When MgTi3B8 (P6/mmm) is calculated with r²SCAN (remark: doubtful: it includes the strain energy of another functional's geometry), the energy of mixing from MgB2 and TiB2 in the P6/mmm structure is 34.22 meV/atom.